Q: What does GGA-PBEsol give for KNaIn₂I₃Br (Pm)?
A: The hole mass (harmonic mean over directions) is 0.812 m_e, the shear modulus (Hill average) is 6.11 GPa, the Young's modulus (Hill average) is 16.16 GPa, the highest zone-centre vibration of the computed cell is 138.3 cm⁻¹, the energy of mixing from KNaIn2I4 and KNaIn2Br4 in the P2/m structure is 7.464 meV/atom and the Poisson's ratio (Hill average) is 0.322.

Q: What does r2SCAN+D3(BJ) give for HfN₂O₆F₂ (P3̄m1) (remark: doubtful)?
A: The hole mass (harmonic mean over directions) is 2.507 m_e.

Q: What does mBEEF give for Ag3VS2Te2 (Cmm2)?
A: The hole mass (harmonic mean over directions) is 0.547 m_e.

Task: estimate the r²SCAN result for Ra₄BiP₃H₄ (R3m).
Answer: hole mass (harmonic mean over directions) 0.291 m_e

Task: estimate the PBEsol+D3 result for CdMgZnTe₃ (Cc).
Answer: hole mass (harmonic mean over directions) 0.252 m_e and energy of mixing from CdZn2Te3 and CdMg2Te3 in the Cc structure 4.569 meV/atom

Q: What does GGA-PBEsol give for BaCdS₂O₈ (R3̄) (remark: doubtful)?
A: The hole mass (harmonic mean over directions) is 3.454 m_e.

Q: What does GGA-PBEsol give for CsRbHfCl2I4 (Cm) (remark: doubtful)?
A: The hole mass (harmonic mean over directions) is 1.216 m_e.

Task: estimate the GGA-PBEsol result for YScAl₂N₄ (C2/m).
Answer: hole mass (harmonic mean over directions) 0.468 m_e, shear modulus (Hill average) 114.1 GPa, Young's modulus (Hill average) 287.8 GPa, Poisson's ratio (Hill average) 0.261 and longitudinal speed of sound in a polycrystal 8.583 km/s

Q: What does r2SCAN+D3(BJ) give for Mg₃Zn₃HfO₈ (C2/m) (remark: doubtful)?
A: The hole mass (harmonic mean over directions) is 0.857 m_e.

Task: estimate the DFT-LDA result for LiZnAs (R3̄m).
Answer: hole mass (harmonic mean over directions) 0.173 m_e

Q: What does r²SCAN give for BeZn₃SeTe₃ (Amm2)?
A: The hole mass (harmonic mean over directions) is 0.271 m_e.

Task: estimate the GGA-PBEsol result for Rb₂AgF₃ (Immm) (remark: doubtful).
Answer: hole mass (harmonic mean over directions) 4.540 m_e

Task: estimate the r²SCAN result for Ag₂PbTiS₂Se₂ (C2).
Answer: hole mass (harmonic mean over directions) 0.399 m_e

Task: estimate the r²SCAN result for Cd4SbAsBr2 (I-4).
Answer: hole mass (harmonic mean over directions) 0.875 m_e

Task: estimate the LAK result for AlB₃P₂As₂ (Cmm2).
Answer: hole mass (harmonic mean over directions) 0.267 m_e

Q: What does GLLB-SC give for Tl₂HfBr₂I₄ (C2/m)?
A: The hole mass (harmonic mean over directions) is 1.255 m_e.

Q: What does GGA-PBEsol give for AlPS₄ (I4̄)?
A: The hole mass (harmonic mean over directions) is 0.884 m_e, the shear modulus (Hill average) is 16.34 GPa, the Young's modulus (Hill average) is 40.04 GPa, the elastic constant C11 is 45.74 GPa and the elastic constant C12 is 1.02 GPa.

Q: What does GGA-PBEsol give for CsNaCdTe₂ (I4̄m2)?
A: The hole mass (harmonic mean over directions) is 0.338 m_e, the shear modulus (Hill average) is 10.33 GPa, the Young's modulus (Hill average) is 26.06 GPa, the elastic constant C11 is 38.36 GPa and the elastic constant C12 is 10.31 GPa.

Task: estimate the optB88-vdW result for Li₂PbGeTeS₂Se (Cm) (remark: doubtful).
Answer: hole mass (harmonic mean over directions) 0.444 m_e

Task: estimate the DFT-LDA result for BeMgZn2S4 (P-42m).
Answer: hole mass (harmonic mean over directions) 0.517 m_e, shear modulus (Hill average) 34.92 GPa, Young's modulus (Hill average) 91.77 GPa, highest zone-centre vibration of the computed cell 513.6 cm⁻¹, energy of mixing from BeZn3S4 and BeMg3S4 in the P-43m structure 9.549 meV/atom and Poisson's ratio (Hill average) 0.314

Task: estimate the r²SCAN result for Rb₂SiGeH₆ (Pm).
Answer: hole mass (harmonic mean over directions) 1.121 m_e, highest zone-centre vibration of the computed cell 1953 cm⁻¹ and energy of mixing from RbSiH3 and RbGeH3 in the P21/m structure 0.298 meV/atom

Q: What does HSE give for Rb2SrCd2O4 (C2/m) (remark: doubtful)?
A: The hole mass (harmonic mean over directions) is 2.300 m_e.

Q: What does optPBE-vdW give for K2Mg2SbBi (P4mm) (remark: doubtful)?
A: The hole mass (harmonic mean over directions) is 0.252 m_e.

Q: What does rev-vdW-DF2 give for BaGaAlSe₄ (P4/nbm) (remark: doubtful)?
A: The hole mass (harmonic mean over directions) is 0.607 m_e.

Task: estimate the r²SCAN result for InPS₃Se (P1).
Answer: hole mass (harmonic mean over directions) 0.816 m_e

Q: What does mBJ give for Be₄TeS₃ (Pm)?
A: The hole mass (harmonic mean over directions) is 0.403 m_e.

Task: estimate the DFT-LDA result for Mo2S2SeTe (Cm).
Answer: hole mass (harmonic mean over directions) 0.910 m_e

Q: What does revTPSS give for Zr₃PbO₈ (C222) (remark: doubtful)?
A: The hole mass (harmonic mean over directions) is 3.078 m_e.

Task: estimate the GGA-PBEsol result for NaLi2KI4 (I-42m) (remark: doubtful).
Answer: hole mass (harmonic mean over directions) 1.699 m_e

Task: estimate the DFT-LDA result for LiNbPtZn (F-43m).
Answer: hole mass (harmonic mean over directions) 0.210 m_e

Q: What does LAK give for Cd2Be2SSe3 (P3m1)?
A: The hole mass (harmonic mean over directions) is 0.492 m_e.

Task: estimate the optB88-vdW result for Na₂H₂SSe (Pm) (remark: doubtful).
Answer: hole mass (harmonic mean over directions) 0.755 m_e